* Ni3Si in Pm-3m, Sn migration by the vacancy mechanism, starting from Sn on Ni's site and a vacancy of Ni, whose lowest pair has Sn moved to Si's site: RPBE on r2SCAN geometries (remark: not checked against measurements; the host rearranges differently round the pair and the lone vacancy) solute–vacancy binding energy (positive = attractive) 0.62 eV
* ZrC in Fm-3m, Li migration by the vacancy mechanism, on Zr's site, paired with a vacancy of Zr: r2SCAN meta-GGA (remark: not checked against measurements) solute–vacancy binding energy (positive = attractive) 2.88 eV
* RhAl (rhodium aluminide) in Pm3̄m, vacancy-assisted K migration, Rh-site substitutional–vacancy pair, vacancy also on the Rh site: optB86b-vdW on r2SCAN geometries (remark: not checked against measurements; may not be converged with the cell's size) solute–vacancy binding energy (positive = attractive) 0.20 eV
* Ru₂Al₃ intermetallic in I4/mmm, vacancy-assisted Mn migration, Al-site substitutional–vacancy pair, vacancy also on the Al site: r2SCAN meta-GGA (remark: not checked against measurements) solute–vacancy binding energy (positive = attractive) -0.02 eV
* niobium nitride (Nb₄N₃) in I4/mmm, vacancy-assisted Ca migration, Nb-site substitutional–vacancy pair, vacancy also on the Nb site: r2SCAN meta-GGA (remark: not checked against measurements) solute–vacancy binding energy (positive = attractive) 0.07 eV
* Mo₃Si (trimolybdenum silicide) in Pm3̄n, vacancy-assisted Rh migration, Mo-site substitutional–vacancy pair, vacancy also on the Mo site: RPBE on r2SCAN geometries (remark: not checked against measurements) solute–vacancy binding energy (positive = attractive) 0.75 eV
* RuSi in Pm-3m, Zn migration by the vacancy mechanism, on Ru's site, paired with a vacancy of Ru: r2SCAN meta-GGA (remark: not checked against measurements) solute–vacancy binding energy (positive = attractive) 0.21 eV
* ScAl intermetallic in Pm3̄m, vacancy-assisted Ti migration, Al-site substitutional–vacancy pair, vacancy also on the Al site: RPBE on r2SCAN geometries (remark: not checked against measurements) solute–vacancy binding energy (positive = attractive) -0.05 eV